Sc₆Mg₆ReAu₁₁Sn₁₂ (100) [Pm] was studied in RPBE (remark: on the first side of (100), nearest to Mg and Sn), where its barrier to splitting gaseous H2 in RPBE equals 0.79 eV and its transition-state energy for splitting H2 in RPBE equals 0.79 eV.

Mg₄Pd₅Sb₄ (110) [P-43m] was studied in RPBE (remark: on the MgPdSb side of (110), nearest to Pd), where its barrier to splitting gaseous H2 in RPBE equals 0.36 eV, its transition-state energy for splitting H2 in RPBE equals 0.36 eV and its energy of H2's fragments side by side in RPBE equals 0.14 eV.